IrPTe in Pmn21, orthorhombic; r2SCAN; S-wave velocity of the polycrystalline material: 3.113 km/s; Θ_D (elastic): 383.5 K
Pt2NiZn in Pmmm, orthorhombic, spin-restricted; LDA (remark: doubtful: it includes the strain energy of another functional's geometry); total energy relative to the FM-initialised calculation: -7.73 meV per Ni atom
Cd2ZnSe2Te in P3m1, trigonal; WC (remark: doubtful: it includes the strain energy of another functional's geometry); formation energy from the elements: -0.4 eV atom⁻¹
L12 niobium trialuminide; PET-OMAD-S (machine-learned potential); V/N: 16 Å³/atom
SZO in Cmcm, orthorhombic, sheared by +1.8% between the [100] and [001] axes; r2SCAN (remark: doubtful); hole effective mass m_h* harmonically averaged over directions: 1.827 mₑ
Zr4C2TeSe in P-6m2, hexagonal; r2SCAN; formation energy from the elements: -1.3 eV atom⁻¹
ZnY2SiN4 in I-42m, tetragonal; HSE06; V/N: 14 Å³/atom
Ca2Nb2SnGe in Cmcm, orthorhombic; r²SCAN+SOC; density of electronic states g(E) within roughly 0.4 eV on either side of the Fermi level: 0.611 states/eV per atom
sodium aluminate in P63/mmc, hexagonal, with the lattice vectors of AgAlO2; MS2; calculated electronic band gap: 1.9 eV
Ti3Ru2NiGa2Al in Amm2; SevenNet-0 (machine-learned potential); lowest zone-center optical phonon frequency (negative if imaginary): 75.61 cm⁻¹
Sr2AsCl in R-3m, rhombohedral; HSE06; Θ_D (elastic): 224.2 K
ZnGa6Al in P4/mmm, tetragonal, external pressure of 10 GPa; r2SCAN; V/N: 15 Å³/atom
C7H5Br2NO2 in P-1, triclinic, +1.5% [001] uniaxial strain; SG4; calculated direct band gap: 2.746 eV
CdAlAsTe in R3m, rhombohedral, with the lattice vectors of CdAlSbTe; PBEsol (remark: doubtful: the gap is so narrow that the bands may be crossed or inverted); calculated electronic band gap: 0.0 eV
Fe4Co4SiGe3 in P-1; HSE06 (remark: doubtful: the cells may be in different spin or electronic states, so their differences needn't come from the stated change); net magnetic moment μ: 1.3 μB per atom
barium sulfide in Pm-3m, cubic, external pressure of 1.5 GPa; HLE17; hole effective mass m_h* harmonically averaged over directions: 0.577 mₑ
W2Mo2CrN5 in P3m1, P3m1 order with 4% unlike pairs; TM; density of electronic states g(E) within roughly 0.4 eV on either side of the Fermi level: 0.661 states/eV per atom
MgCdZn4Te6 in P3m1, trigonal; DD-r²SCANH; calculated electronic band gap: 2.1 eV
HfV4C5 in R-3m, rhombohedral; GFN1-xTB (tight binding); V/N: 9 Å³/atom
RbLiIrF6 in P312, trigonal; PBEsol; shear modulus (VRH average): 10.11 GPa; Hill Young's modulus E_H: 26.90 GPa; elastic stiffness constant C11: 39.10 GPa; elastic stiffness constant C12: 20.80 GPa; elastic stiffness constant C13: 18.83 GPa; elastic stiffness constant C33: 42.04 GPa
AuCuPS4 in I-4; HSE06; calculated electronic band gap: 0.0 eV
Mg4Pt3Hg in P4/mmm, tetragonal; PBEsol; V/N: 16 Å³/atom
KMnBiCl6 in P312, no spin; LAK (remark: doubtful: it includes the strain energy of another functional's geometry); energy relative to the FM-initialized state: 3903 meV per Mn atom
CaF2-type nickel disilicide, (001) in-plane biaxial strain of -1.5%; r2SCAN; crystal density: 4.934 g cm⁻³; average distance from each atom to its closest neighbor: 2.325 angstrom; shortest Ni–neighbor distance in the first coordination shell: 2.325 angstrom; distance from nickel to the furthest atom in its first coordination sphere: 2.325 angstrom; perpendicular strain ε_⊥ along the (001) normal: 2.159 %; vs measured: unstrained NiSi2 (cubic, Fm-3m): density = 4.83 g/cm³ (298 K)
Sr3Mg3SeTeS4 in C2, monoclinic; HSE06; crystal density: 3.818 g cm⁻³; average distance from each atom to its closest neighbor: 2.754 angstrom; unit-cell edge length a: 7.105 angstrom; cell parameter along the b axis: 12.27 angstrom; c: 13.60 angstrom; lattice parameter β (conventional cell): 100.0 degrees
Bi4S3 in R-3m; r²SCAN-L; density of electronic states g(E) within roughly 0.4 eV on either side of the Fermi level: 0.150 states/eV per atom
Y3NbO7 in Pnma, orthorhombic; HSE06; calculated direct band gap: 4.525 eV
PtPd3Ge2Si2 in P4mm, tetragonal; r2SCAN (remark: doubtful: it includes the strain energy of another functional's geometry); formation energy from the elements: -0.4 eV atom⁻¹
Ti2Ir2Co2ZnAl in P-4m2; HSE06 (remark: doubtful: it includes the strain energy of another functional's geometry); formation energy from the elements: -0.9 eV atom⁻¹
Ti2PtPdGa2 in P-6m2, hexagonal; OFR2; formation energy from the elements: -0.8 eV atom⁻¹
Al8PAs3Sb4 in C2, monoclinic, +0.75% [010] uniaxial strain; HSE06@PBE; calculated direct band gap: 1.878 eV
TaIr3 in R-3m, rhombohedral; PBEsol (remark: without LO-TO splitting); highest optical phonon frequency at Γ: 214 cm⁻¹